Calculated properties

formula	space group	case	method	remark	result
low-cristobalite SiO2(101) covered with OCH3 at an areal density of 4.9 nm⁻²	-	surface O atom (bonded to Si, and to B of the adsorbate; 1.2 Å below the adsorbate-free surface's top heavy atom) beside reacted BCl3 (split into BCl2 (on O) and CH3Cl (with CH3 from the slab, with no bond to the surface)), surface concentration Γ = 0.61 nm⁻²	r2SCAN on r2SCAN+rVV10 geometries	other products may be lower	ground-state QTAIM charge of O -1.61 e; Q_Bader of O (final state, incl. core-hole charge) -0.92 e
interstitial H near the interface of Si4O5N2 on Si(001)	-	0.0 Å into the amorphous Si4O5N2 from interface 1, bonded to 1 Si at charge +1, bonded to 1 Si at charge -1	DFT-HSE06	one site in one model; includes a wider rearrangement of the stack; its rebonding leaves an atom further out short of a bond; not converged with the cell's size; this method missed its lab check	trap energy ET − EV for the 0/-1 transition, referenced to the Si valence band 0.62 eV; (0/-1) charge transition level below the CBM of Si 0.50 eV; Et − Ev (0/-1), a-Si4O5N2 3.12 eV; E_CBM(a-Si4O5N2) − ε(0/-1) 2.89 eV
V_O + 2H defect close to the HfO2/Si(001) interface	-	1.1 Å into the amorphous HfO2 from interface 1, the upper (001) face of silicon against HfO2	HISS	one site in one model; one charge is only metastable; the same calculation in HSE06 missed its lab check	trap energy ET − EV for the +2/+1 transition, referenced to the Si valence band 2.11 eV
Ta(NH2)(HI)I4* → Ta(NH2)I4* + HI* on the N-terminated ε-TaN(10-11) surface	-	-	harmonic transition-state theory on optB88-vdW//rev-vdW-DF2	the same calculation in rev-vdW-DF2 missed its lab check on barriers; further bonds break past the saddle	log₁₀ of the forward rate constant kf (s⁻¹) at 200 °C 10.1; log₁₀ of the forward rate constant kf (s⁻¹) at 300 °C 10.6; log₁₀ of the forward rate constant kf (s⁻¹) at 400 °C 10.9; log₁₀(k_−1/s⁻¹), reverse step, per site with θ = 1 for each reacting adsorbate, T = 300 °C -19.0
surface obtained by adding 26.7 F atoms per nm² to bare Al(110)	-	recoil ejection of F from the surface, outward normal impulse on an outermost fluorine atom bound to the surface via 2 aluminum neighbors, 0.90 nm² simulation cell at 0 K	RPBE on r2SCAN geometries	the same calculation in r2SCAN missed its lab check on differences between elements' cohesive energies	energy cost of removing a neutral fluorine atom with all atomic positions fixed 7.26 eV
α-quartz germanium dioxide	P3_121, #152	F–H complex (F_O–H_i), charge +1, spin 1/2, about C1 symmetry, nucleus: F with 1 Ge at 1.72 Å, part of the defect, 3.08 Å from the atom with the most spin	DFT-HSE06	this charge is never the stable one	spin-up minus spin-down electron count in the atom's Voronoi cell 0.000 electrons
an adatom of Br on free-standing monolayer 2H-MoSe2	-	-	rev-vdW-DF2	not checked against measurements	formation energy for q = 0 with μ_Br = E(bulk Br) 0.59 eV
oxygen vacancy (V_O) in amorphous indium gallium zinc oxide with In:Ga:Zn = 3:1:1	-	sample average	r2SCAN + transition-state theory	a learned potential made the glass; not checked against measurements	log10 diffusion coefficient (cm²/s) of the defect with charge +2 at T = 100 °C -19.0; log10 diffusion coefficient (cm²/s) of the defect with charge +2 at T = 200 °C -15.4